Calculated properties

formula & space group & case & functional & remark & result \\
\hline
SnO2 (P42/mnm) with P on 2.08% of the Sn sites (5.7×10²⁰ cm⁻³) & - & periodic array of neutral dopants, at the undoped r2SCAN lattice, no spin-orbit coupling & r²SCAN & the same calculation in HSE06 missed its lab check & c-axis electron conductivity mass of the pristine host under equivalent rigid-band n-type doping 0.303 m_0; basal-plane (⊥ c) electron conductivity mass of the pristine host under equivalent rigid-band n-type doping 0.369 m_0 \\
H_i defect in amorphous In-Ga-Zn oxide, cation ratio In:Ga:Zn = 1:3:2 & - & mean over sites & DD-PBE0 & a learned potential made the glass; not checked against measurements & (+1/-1) transition level below the conduction band minimum (only hydride configurations counted for charge -1) -0.14 eV \\
ordered GeSe$_{0.75}$S$_{0.25}$ & P$\bar{1}$, triclinic & interstitial Si, an ordered alloy & r2SCAN+rVV10 with HSE06 band edges & a charge may not be stable; a lower state may be missing & transition level ε(+4/+2) measured from the VBM 0.07 eV; transition level ε(+4/+2) measured down from the CBM 1.39 eV \\
gaseous SiF3(NH2) & - & name: aminotrifluorosilane & G0W0@ωB97X-D3(BJ)//ωB97X-D3(BJ) & - & binding energy of the occupied level numbered 7 from the HOMO, degenerate sets counted once 18.2 eV; binding energy of the occupied level numbered 8 from the HOMO, degenerate sets counted once 18.6 eV \\
orthorhombic (Pca2_1) Hf$_{0.5}$Zr$_{0.5}$O$_{2}$(001) ferroelectric capacitor with Mo(110) electrodes at zero bias & - & 8 cation planes thick, ordered alloy, bcc Mo strained to fit the film, abrupt single-domain model, polarization counted from cubic fluorite, with Mg in place of all the outermost cations and 1 O removed for each outermost cation at its top interface, polarized away from the top interface & LDA on r2SCAN+rVV10 geometries & not checked against measurements; the film became distorted at an interface & electric field in the film perpendicular to the interfaces (positive in the polarisation direction) -6.0 MV/cm \\
an adlayer of atomic Ni on Ni/Si-terminated NiSi(010) (axes b < a < c) & - & 1.16 nm² cell & r2SCAN+rVV10//rev-vdW-DF2 & not checked against measurements; the surface itself rearranges; may be far too high, as forms that rebuild the surface were set aside & E$_{form}$ per adsorbate (mean, 17.3 nm⁻², μ_Ni = bulk Ni) 0.03 eV \\
amorphous In-Zn mixed oxide with a molar In-to-Zn ratio of 1:2 & - & In atom (bonded to 5 O; to 6 O without the defect; 2.81 Å from the defect) at interstitial H (charge +1; as a hydroxyl; nearest metals Zn at 2.5 Å, Zn at 2.5 Å, Zn at 2.7 Å, Zn at 2.7 Å and In at 2.8 Å) & r²SCAN & not checked against measurements; a learned potential made the glass; without the cell's charged background, about 0.2 eV higher per unit of positive charge; with the core hole its sign may differ & In 1s binding energy shift in the initial-state approximation, relative to the In mean in the pristine film 0.12 eV; In 1s binding energy shift in the initial-state approximation, relative to the same atom without the defect -0.01 eV \\
HF attack on a SiF$_{3}$-NHCH$_{3}$ cluster representing SiCN with Si–N bond rupture in aqueous medium & - & 3 further explicit waters, etchant at 1 mol/L, associative path & ωB97M-V/SMD//B3LYP-D4 & this method missed its lab check & reactant-complex free energy at 25 °C, referenced to the free reactants 27.8 kJ/mol; free energy of TS1 with respect to the isolated reactants at 25 °C (Si–F formation with 2 H transfers) 32.4 kJ/mol; ΔG(INT1, adduct) at 25 °C relative to separated reactants 1.4 kJ/mol; ΔG of the second intermediate vs. separated reactants (adduct, 25 °C) -64.4 kJ/mol; ΔG(isolated reactants → TS3) at 25 °C with the Si-O bond forming in TS3 -51.1 kJ/mol; relative free energy ΔG of the adduct INT3 at 25 °C with the separated reactants as reference -86.8 kJ/mol \\
gaseous PBr3 & - & name: phosphorus tribromide & binary-encounter-Bethe (BEB) theory on G0W0 levels//ωB97X-D3(BJ) & not checked against measurements & total electron-impact ionization cross section Q$_{ion}$(10 eV) 0.0120 Å²; total electron-impact ionization cross section Q$_{ion}$(12 eV) 0.909 Å²; total electron-impact ionization cross section Q$_{ion}$(15 eV) 3.62 Å²; total electron-impact ionization cross section Q$_{ion}$(20 eV) 7.85 Å²; total electron-impact ionization cross section Q$_{ion}$(30 eV) 12.9 Å²; total electron-impact ionization cross section Q$_{ion}$(50 eV) 16.1 Å² \\
HfSiO$_{4}$ & I4$_{1}$/amd, tetragonal & defect pair of B on the Si site and Ti on the Hf site, charge -1, C2v symmetry, local vibrational mode: the highest of 4, in a phonon gap & RPBE at r2SCAN's lattice & its lab check passed, but had no case like this & wave number within the harmonic approximation 832 cm-1 \\
Sn(NMe2)4 adsorbed on bare GaN(10-10) & - & coverage 1.01 per nm², intact & RPBE-D3//r2SCAN+rVV10 & not checked against measurements & adsorption energy E$_{ads}$ (negative = exothermic) -4.13 eV \\
beryllium at the Σ5 (310)[001] symmetric tilt grain boundary in fcc copper & - & one solute atom per 0.81 nm² & GGA-PBEsol & only its sign in r2SCAN was checked against measurements & solute-induced change in the work of separation per solute atom in the Rice-Wang model, solute staying where cleavage leaves it (negative = embrittling) 0.53 eV \\
zincblende GaAs & - & interstitial Co, charge +1, spin 1, about Td symmetry, nucleus: As with 4 Ga at 2.47 to 2.49 Å and 1 Co at 2.83 Å, 2.83 Å from the atom with the most spin, mean of 6 alike & r2SCAN on HSE06 geometries & the isotropic part lacks core polarization; in a test radical the isotropic part was over 25% off the all-electron value & ⁷⁵As isotropic hfcc 38.8 MHz; ⁷⁵As anisotropic hyperfine constant b (A∥ = a + 2b) 2.85 MHz \\
the reaction IrCp(CO)2* + O* → IrCp(CO)* + CO2* on Ir(100) & - & - & harmonic transition-state theory on r2SCAN+rVV10//rev-vdW-DF2 & the same calculation in rev-vdW-DF2 missed its lab check on barriers; an adsorbate's ring lies on the surface, and has nearly left its metal; the saddle is only one stage's, and another may be higher; DFT didn't follow the whole path & log10 k$_{fwd}$ (s⁻¹ per site, unit coverages) at 200 °C -6.6; log10 k$_{fwd}$ (s⁻¹ per site, unit coverages) at 300 °C -3.2; log10 k$_{fwd}$ (s⁻¹ per site, unit coverages) at 400 °C -0.7; 300 °C reverse rate constant per site at unit coverages, log10(k/s⁻¹) 1.1 \\
baddeleyite-type HfO$_{2}$ & - & defect pair of Y on the Hf site and interstitial H, net spin 0 μB at charge 0 and 1 μB at charge -1 & HSE & one charge is never the lowest (negative U); the host also self-traps holes; such energies were too low in their lab check & vertical emission energy for recombination of a valence band hole with the defect in charge state -1 4.58 eV \\
adsorbate-free RuO$_{2}$(110) & - & ordered monolayer of the sulfonic acid C4H10O3S (R-SO3H → RSO3* + H*, R = butyl, H* on a surface anion), 5.1 molecules per nm², 2 per cell & rev-vdW-DF2 & this kind of calculation missed its lab check; r2SCAN+rVV10's magnetism here may be an artefact; not every molecule is bonded to the surface; without spin, though the layer may be magnetic & adlayer thickness from the outermost atom of the uncoated surface to that of the adsorbates, disregarding hydrogen 7.3 Å \\
Ta(NMe2)5 adsorbed on fluorinated anatase TiO2(101), with 5.2 terminal F and 5.2 bridging F per nm² & - & coverage 0.86 per nm², intact & r2SCAN+rVV10 & the gap nearly closes, so it's sensitive to the cell and method & adsorbate net charge from Bader analysis 0.99 e; vacuum-level change caused by the adsorbate -2.81 eV; adsorbate magnetic moment, Hirshfeld spin analysis, magnitude 0.97 Bohr magnetons \\
amorphous Ga-Zn mixed oxide with a molar Ga-to-Zn ratio of 1:1 & - & O atom (neighbours Ga at 1.83 Å (which has 4 O), Ga at 1.88 Å (4 O), Zn at 1.97 Å (5 O)), defect-free, quenched sample 7 & LAK ΔSCF on r2SCAN geometries & not checked against measurements; a learned potential made the glass & O 1s core-level binding energy shift relative to the O average in the defect-free film 0.32 eV \\
amorphous Ga-Zn oxide (Ga:Zn = 1:2) & - & Ga atom (neighbours O at 1.82, 1.89 and 1.90 Å; H at 1.56 Å; nearest metal Zn at 2.83 Å; 1.56 Å from the defect) at interstitial H (charge -1; as H on metal; nearest metals Ga at 1.6 Å, Ga at 2.4 Å, Zn at 3.0 Å, Zn at 3.2 Å and Zn at 3.3 Å) & LAK on r2SCAN geometries & such values missed their lab check; a learned potential made the glass; usually not the lowest form at this charge; includes a lasting rearrangement of the glass & quadrupole interaction constant C_Q of the ⁷¹Ga nucleus 24.9 MHz; asymmetry η$_{Q}$ of the quadrupole coupling tensor 0.71 \\
gaseous Ru(PF3)4 & - & name: tetrakis(trifluorophosphine)ruthenium & binary-encounter-Bethe (BEB) theory on G0W0 levels//ωB97X-D3(BJ) & not checked against measurements & total electron-impact ionization cross section Q$_{ion}$(70 eV) 27.8 Å²; total electron-impact ionization cross section Q$_{ion}$(100 eV) 29.3 Å²; total electron-impact ionization cross section Q$_{ion}$(200 eV) 26.1 Å²; total electron-impact ionization cross section Q$_{ion}$(500 eV) 17.0 Å²; total electron-impact ionization cross section Q$_{ion}$(1000 eV) 10.7 Å² \\
wurtzite AlN & P6$_{3}$mc, hexagonal & Pd on the Al site, net spin 2 μB at charge +1 and 3 μB at charge 0 & DD-r2SCAN & such barriers missed their lab check, and real ones can be far lower & classical hole-capture energy barrier from the crossing of the configuration-coordinate curves, initial charge 0 0.34 eV; Marcus hole-capture barrier, q = 0 0.23 eV \\
ordered Ga$_{0.75}$Al$_{0.25}$P & P$\bar{4}$3m, cubic & Hf on the Ga site, an ordered alloy & r²SCAN & - & Bader charge of the Hf atom in charge state +1 1.94 e \\
gas-phase conversion of Ga(CH$_{3}$)$_{3}$ to Ga(CH$_{3}$CH$_{2}$O)(CH$_{3}$)$_{2}$ via protonolysis by CH$_{3}$CH$_{2}$OH with release of CH$_{4}$ & - & - & ωB97X-D3(BJ) & - & r(Ga–C) of the reacting bond in the first reactant 1.97 Å; Mayer's bond order for the reacting gallium-carbon bond in the first-listed reactant 1.03; Hirshfeld charge q_Ga in reactant 1 0.52 e; length of the reacting H–O bond in the second reactant 0.96 Å; BO_Mayer(H–O) of the reacting bond in reactant 2 0.98 \\
In adatom at a close-packed W(110) step & - & - & r2SCAN+rVV10 & the slab's magnetism may be an artefact & E$_{step}$ − E$_{terrace}$ (adatom at the lower step edge) -0.740 eV \\
SiO$_{2}$(101) (α-cristobalite, single SiOH: 4.9 nm⁻²) & - & surface O atom (bonded to 2 Si, and to Sr of the adsorbate; 1.8 Å below the adsorbate-free surface's top heavy atom) beside reacted Sr(C5Me5)2 (split into C10H15Sr (on O) and C10H16 (with H from the slab, with no bond to the surface)), coverage 0.61 per nm² & PBEsol ΔSCF on r2SCAN+rVV10 geometries & its lab check passed, but had no case like this; other products may be lower & O 1s BE (vs. E$_{vac}$ of the adsorbate-free surface, one-point calibration to experiment) 538.38 eV; O 1s relative binding energy (substrate line set to zero) 0.44 eV \\
CHOH on Ru(0001) in the presence of preadsorbed acac (2.5 ligands/nm²) & - & 1.59 nm² cell, acac: acetylacetonate & RPBE//rev-vdW-DF2 & the same calculation in rev-vdW-DF2 missed its lab check on clean surfaces & formation energy taking CH$_{4}$(g), H$_{2}$O(g) and H$_{2}$(g) as reference states 2.13 eV \\
alpha-Al2O3 & R-3c & La on Al's site next to interstitial Cu, charge 0, spin 1/2, about C1 symmetry, nucleus: O with 4 Al at 1.87 to 2.09 Å, 3.32 Å from the atom with the most spin & PBEsol on HSE06 geometries & this charge is never the stable one & ¹⁷O isotropic hyperfine coupling constant -30.8 MHz; uniaxial hyperfine constant b of the oxygen-17 nucleus (A∥ = a + 2b) -2.18 MHz; ¹⁷O quadrupolar coupling constant C$_{Q}$ 1.53 MHz; spin-up minus spin-down electron count in the atom's Voronoi cell 0.022 electrons \\
Si-N bond scission by aqueous HF in Si(NH$_{2}$)$_{3}$-NH$_{2}$ (a model cluster for Si3N4) & - & no further explicit waters, etchant at 1 mol/L, associative path & r2SCAN-D4/SMD//B3LYP-D4 & this method missed its lab check; the change with temperature is unreliable; ωB97M-V's Si-N barriers are far below those from measured etch rates & log10(k$_{Eyring}$/s⁻¹) per bond at 80 °C with 1 mol/L etchant 7.0 \\
SiH$_{2}$Cl$_{2}$* → SiH$_{2}$Cl* + Cl* step on PtSi(011) with Si termination, axes b < a < c, and 17.7 Pt per nm² preadsorbed & - & 1.58 nm² cell & optB88-vdW//rev-vdW-DF2 & the same calculation in rev-vdW-DF2 missed its lab check on clean surfaces' barriers; an adsorbed state may be short-lived; the path may rise further; only an estimate, as no saddle converged; further bonds break past the saddle & reverse activation barrier from the separately adsorbed products 0.80 eV \\
CoAl & Pm$\bar{3}$m, cubic & He$_{\mathrm{i}}$ migration, under 1 bar of He, as if the solution stayed dilute and no compound formed & RPBE + harmonic transition-state theory on rescaled r2SCAN geometries and vibrations & not checked against measurements; run without spin, though r2SCAN would give the crystal moments; the barrier differs much at the rougher settings that chose the path & common logarithm of the permeability coefficient in atoms per metre per second at 100 °C -62.6; common logarithm of the permeability coefficient in atoms per metre per second at 400 °C -27.2; common logarithm of the permeability coefficient in atoms per metre per second at 800 °C -10.7 \\
IrSi & Pnma, orthorhombic & W on the Si site & r²SCAN & - & W Bader charge 1.36 e; magnetic moment on the W atom 0 Bohr magnetons; Ω$_{rel}$ 7.0 Å³; minimum W-Ir distance 2.44 Å; minimum W-Si distance 2.83 Å \\
SiH$_{3}$CH$_{3}$ adsorbed on Si-terminated TaSi$_{2}$(10$\bar{1}$2) precovered with 6.5 I per nm² & - & 1.53 nm² cell & rev-vdW-DF2 & the surface itself rearranges; an adsorbed state may be short-lived & d_C–H of the adsorbed species 1.10 Å; d_C–Si of the adsorbed species 1.88 Å; max. Si-H bond length (adsorbate) 1.50 Å \\